Compound	Space group	System	Method	Result
Ag$_{2}$Ga$_{2}$S$_{3}$Te	C2, monoclinic	-	AMSET without the carriers' screening of phonons (r2SCAN's bands fitted to HSE06's, with spin-orbit coupling)	polar optical phonon (POP) fraction of intrinsic hole scattering at 600 K 90 %; AMSET p-type PF_best/PF_worst at 600 K and the optimal doping for the best axis 1.3; AMSET best-axis power factor S²σ at optimal hole doping at 600 K 5.7 μW/(cm K²); electrical conductivity σ computed with AMSET for 10¹⁹ cm⁻³ hole doping at 600 K 6 S/cm; μ$_{h}$ (p = 10¹⁹ cm⁻³, 600 K, AMSET) 4 cm² V⁻¹ s⁻¹
anti-K2NiF4-type Bi$_{2}$Ca$_{4}$O	-	-	AMSET without the carriers' screening of phonons (r2SCAN's bands fitted to HSE06's, with spin-orbit coupling)	polar optical phonon (POP) fraction of intrinsic hole scattering at 600 K 99 %; AMSET p-type PF_best/PF_worst at 600 K and the optimal doping for the best axis 1.4; AMSET best-axis power factor S²σ at optimal hole doping at 600 K 6.7 μW/(cm K²); electrical conductivity σ computed with AMSET for 10¹⁹ cm⁻³ hole doping at 600 K 47 S/cm; μ$_{h}$ (p = 10¹⁹ cm⁻³, 600 K, AMSET) 29 cm² V⁻¹ s⁻¹
Tl$_{3}$AgTe$_{2}$ (thallium silver telluride)	P2$_{1}$/c, monoclinic	-	AMSET without the carriers' screening of phonons (r2SCAN's bands fitted to HSE06's, with spin-orbit coupling)	polar optical phonon (POP) fraction of intrinsic hole scattering at 600 K 93 %; AMSET p-type PF_best/PF_worst at 600 K and the optimal doping for the best axis 2.0; AMSET best-axis power factor S²σ at optimal hole doping at 600 K 8.7 μW/(cm K²); electrical conductivity σ computed with AMSET for 10¹⁹ cm⁻³ hole doping at 600 K 13 S/cm; μ$_{h}$ (p = 10¹⁹ cm⁻³, 600 K, AMSET) 8 cm² V⁻¹ s⁻¹
tetradymite (Bi$_{2}$STe$_{2}$)	R$\bar{3}$m, rhombohedral	temperature: 600, carriers: holes, doping: 19	DFT-r2SCAN	polar optical phonon (POP) fraction of intrinsic hole scattering at 600 K 88 %; 1/τ$_{POP}$ (holes, pure crystal, 600 K) 139.7 per ps; deformation potential E$_{def}$ of the valence band 4.7 eV; clamped-ion permittivity ε$_{∞}$ used for AMSET transport calculations 17.7